Computed values

1. Pt$_{9}$NiSi$_{5}$ [I$\bar{4}$m2], neutral silicon vacancy (V$_{\mathrm{Si}}$) (site 1 of 3), 30-atom simulation cell: r²SCAN N(E) within ~0.4 eV of E$_{F}$ 0.293 states/eV per atom
2. ZrCoZn$_{4}$ [Pmma], substitutional copper impurity at the cobalt site (Cu$_{\mathrm{Co}}$), 25% Cu substitution: r²SCAN N(E) within ~0.4 eV of E$_{F}$ 0.450 states/eV per atom
3. Rh$_{3}$Al [P4/mbm], substitutional cobalt impurity at the rhodium site (Co$_{\mathrm{Rh}}$) (12-fold site), 1-in-24 replacement: r²SCAN N(E) within ~0.4 eV of E$_{F}$ 0.781 states/eV per atom, DOS spin polarization near E$_{F}$ -1.13 %, total spin magnetic moment of the cell 2.101 μ_B, largest atomic spin magnetic moment 2.002 μ_B
4. Hf4Zr2C3O2 [C2]: SCAN+rVV10 N(E) within ~0.4 eV of E$_{F}$ 0.271 states/eV per atom
5. ZrMo3S7Cl [P1], close pair: r²SCAN-L N(E) within ~0.4 eV of E$_{F}$ 0.182 states/eV per atom
6. Sr5Pb3F [Fmmm], P substituting for F, 1 in 4: GGA-PBEsol (remark: doubtful: a label or description may not fit the structure that was computed) N(E) within ~0.4 eV of E$_{F}$ 0.543 states/eV per atom
7. LaCu$_{10}$In [Pmmm], substitutional platinum impurity at the copper site (Pt$_{\mathrm{Cu}}$) (site 3 of 5), 1-in-20 replacement: vdW-DF-C09 N(E) within ~0.4 eV of E$_{F}$ 0.410 states/eV per atom
8. PdNb$_{2}$S$_{4}$Se$_{2}$ [C2/m]: rev-vdW-DF2 N(E) within ~0.4 eV of E$_{F}$ 0.178 states/eV per atom
9. Ti$_{2}$VCN$_{2}$ [I4mm], neutral carbon vacancy (Vac$_{\mathrm{C}}$), 30-atom simulation cell: GGA-PBEsol N(E) within ~0.4 eV of E$_{F}$ 0.512 states/eV per atom
10. Ag7Al [C2/m]: BEEF-vdW N(E) within ~0.4 eV of E$_{F}$ 0.290 states/eV per atom
11. Sr$_{2}$SnSb$_{2}$ [P4/mbm], neutral tin vacancy (V$_{\mathrm{Sn}}$), 30-atom simulation cell: DFT-LDA N(E) within ~0.4 eV of E$_{F}$ 0.447 states/eV per atom
12. NbV$_{2}$C$_{2}$ [R$\bar{3}$m], neutral carbon vacancy (Vac$_{\mathrm{C}}$), 35-atom simulation cell: GGA-PBEsol N(E) within ~0.4 eV of E$_{F}$ 0.527 states/eV per atom
13. HfV$_{6}$Ga$_{6}$ [Immm], neutral gallium vacancy (Vac$_{\mathrm{Ga}}$) (13-fold site), 26-atom simulation cell: r²SCAN N(E) within ~0.4 eV of E$_{F}$ 0.824 states/eV per atom
14. HfNbSn$_{2}$S$_{8}$ [P3m1]: GGA-PBEsol N(E) within ~0.4 eV of E$_{F}$ 0.207 states/eV per atom
15. SrRhGe$_{3}$ [I4mm], neutral strontium vacancy (V$_{\mathrm{Sr}}$), 25-atom simulation cell: r²SCAN N(E) within ~0.4 eV of E$_{F}$ 0.450 states/eV per atom
16. TaSi$_{6}$C$_{7}$ [R3m], substitutional germanium impurity at the carbon site (Ge$_{\mathrm{C}}$) (site 7 of 7), 3.57% Ge substitution: r²SCAN N(E) within ~0.4 eV of E$_{F}$ 0.148 states/eV per atom